First-principles data

ZnSn4 (Ccce) was studied in hybrid DFT (HSE06), where its theoretical band gap equals 0.0 eV.